{"compound": "Tl3LiF4", "space_group": "Pmn2_1, no. 31", "method": "HSE06", "calculated direct gap E_g^dir [eV]": 3.83, "calculated band gap with SOC [eV]": 3.46, "calculated minimum vertical band gap in the presence of SOC [eV]": 3.66}
{"compound": "MoSnNaF6", "space_group": "P-31c, no. 163", "method": "r2SCAN+U", "calculated direct gap E_g^dir [eV]": 3.77, "calculated band gap with SOC [eV]": 3.54}
{"compound": "Pu2PoO6", "space_group": "P-3m1, no. 164", "method": "r2SCAN", "calculated direct gap E_g^dir [eV]": 1.41, "calculated band gap with SOC [eV]": 1.19}
{"compound": "MgLi2N2H2", "space_group": "Pbcn, no. 60", "method": "HSE06", "calculated direct gap E_g^dir [eV]": 3.78, "calculated band gap with SOC [eV]": 3.78}
{"compound": "YTl3Sb2Se6", "space_group": "C2/m, no. 12", "method": "r2SCAN+rVV10", "calculated direct gap E_g^dir [eV]": 1.03, "calculated band gap with SOC [eV]": 0.69}
{"compound": "Sn2AgBrCl4", "space_group": "C2/m, no. 12", "method": "r2SCAN+rVV10", "calculated direct gap E_g^dir [eV]": 2.85, "calculated band gap with SOC [eV]": 2.66}
{"compound": "Ag2MgGeO4", "space_group": "I-4", "method": "HSE06", "calculated direct gap E_g^dir [eV]": 2.19, "calculated band gap with SOC [eV]": 1.93}
{"compound": "C10H14O3S2", "space_group": "P2_1, no. 4", "method": "r2SCAN+rVV10", "calculated direct gap E_g^dir [eV]": 2.92}